Simulation summary

Calculations on hexagonal BPt4U (P6/mmm, no. 191) (+1.5% biaxial strain in the (11-20) plane, other dimensions held) with DFT-PBEsol yield a density of states within about 0.4 eV of the Fermi level of 1.428 states/eV per atom, a spin polarisation near the Fermi level of 74.49 %, a largest spin moment on one atom of 2.110 μB, an energy relative to the unstrained cell of 10.53 meV/atom and a mean in-plane stress, positive in tension of 6.915 GPa.

With DFT-r2SCAN, we obtain for orthorhombic CuNi7PtRu3 (Pmmm, no. 47) (on the lattice of Fe3CuPtNi7) a density of states within about 0.4 eV of the Fermi level of 1.510 states/eV per atom.

Calculations on In3NAsSb (Cm) (Cm order with 67% unlike pairs) with DFT-HSE06 yield a density of states within about 0.4 eV of the Fermi level of 0.144 states/eV per atom.

Calculations on orthorhombic AsCu3Se4 (Fmm2, no. 42) with TM yield a density of states within about 0.4 eV of the Fermi level of 0.364 states/eV per atom.